Computed values

PBEsol0 predicts that Au incorporated on the Ag sublattice (site 2 of 2) in LiAg2SbSe4 (No. 82) (site fraction 1/8) has a calculated gap between filled and empty levels of 1.617 eV. hybrid DFT (HSE06) predicts that In2GaAs2Sb (No. 1) has a calculated gap between filled and empty levels of 0.086 eV. B3PW91 predicts that Pd substituting for V (site 2 of 4) in SrV4O10 (P-1) (1 in 8) has a calculated gap between filled and empty levels of 1.525 eV, a net spin moment of the cell of 2.999 μB and a largest spin moment on one atom of 0.936 μB. BEEF-vdW gives CdHg3SeTe3 (No. 160) a calculated gap between filled and empty levels of 0.000 eV.